Computed values

a rearranged form of hydroxylated tetragonal SrTiO3(001), SrO-ended, with OH that bridge two Sr and lattice OH, after adsorbing 3.3 HF per nm², 1.21 nm² cell
functional: r2SCAN+rVV10
remark: from a provisional projection
⟨ICOHP⟩ of F–Sr bonds, added F bound to 2 Sr: -0.75 eV
mean F-Sr bond order (ICOBI) for added F bonded to 2 Sr: 0.08